Calculated properties

crystal  symmetry  system  theory  remark  result
KNO3  R3m  -  LC-ωPBE  -  theoretical band gap 10.84 eV
Cd2Sc3InO8  R-3m  biaxially strained by -3.6% in the (0001) plane  r²SCAN  -  lattice constant a 6.162 Å; lattice constant c 16.19 Å; density 5.637 g/cm³; mean distance to the nearest neighbour 2.107 Å; shortest distance from O to its first shell of neighbours 2.082 Å; longest distance from O to its first shell of neighbours 2.171 Å
Li4PbSb2  R-3m  -  PBEsol  -  elastic constant C13 22.14 GPa; elastic constant C33 56.37 GPa; elastic constant C44 18.46 GPa; Poisson's ratio (Hill average) 0.235; longitudinal speed of sound in a polycrystal 3.514 km/s; transverse speed of sound in a polycrystal 2.068 km/s
Mg2HgSeTe2  Cm  at the lattice parameters of Cd2HgSeTe2  PBEsol  without LO-TO splitting  highest zone-center phonon frequency 263 cm-1